DFT results

compound; symmetry; case; theory; result
gallium(II) bromide (GaBr₂); C2/m; -; G0W0+BSE; median optical transition energy E_med 7.846 eV
Ag₄Al₃; I4mm; +2.4% biaxial strain in the (001) plane; r²SCAN; "unit cell dimension a 2.925 Å; cell length c 27.47 Å; density 7.239 g/cm3; mean nearest-neighbour distance 2.821 Å; minimum first-shell coordination distance d_min of Ag 2.774 Å; largest Ag–ligand distance in the first coordination shell 2.930 Å"
SrLa₂S₂F₄; I4/mmm; -; r²SCAN; electron effective mass m* 0.57 m_e
NiCu₂; P3̄m1; -; BLYP; "N(E) within ~0.2 eV of E_F 0.639 states/eV per atom; average Fermi velocity 4.532 10⁵ m/s"
BaCoO₂; Cmme; -1.5% biaxial strain in the (010) plane; SevenNet-0 (machine-learned potential); "energy difference ΔE with respect to the unstrained lattice 4.017 meV/atom; mean in-plane stress (negative in compression) -2.791 GPa"
ZrNbAl6; Amm2; -; PET-MAD-S 1.6 (machine-learned potential); lowest zone-center optical phonon frequency (negative if imaginary) 64.00 cm-1
Ti₃MoCu₂; P3̄m1; -; EAM (force field); average volume per atom 15.7 Å3/atom
MnCo; Pm3̄m; +4.5% uniaxial strain along [001]; PBEsol+SOC; total magnetic moment per atom 2.00 μ_B/atom
Hg₂SnSiAs₄; I4̄2m; -; PET-MAD-S 1.6 (machine-learned potential); "Hill-averaged shear modulus G_H 25.75 GPa; aggregate Young's modulus Y (VRH) 67.80 GPa; stiffness matrix element C11 81.78 GPa; stiffness matrix element C12 50.43 GPa; stiffness matrix element C13 50.72 GPa; stiffness matrix element C33 87.43 GPa"
TaSi₃C₄; Amm2; at 12 GPa; GGA-PBEsol; N(E) within ~0.2 eV of E_F 0.264 states/eV per atom
Sc4ZrLi5; P4/mmm; -; rev-vdW-DF2; N(E) within ~0.2 eV of E_F 1.360 states/eV per atom
Mg₅SnS₄Te₂; P3m1; -; MS0; formation enthalpy -1.08 eV atom⁻¹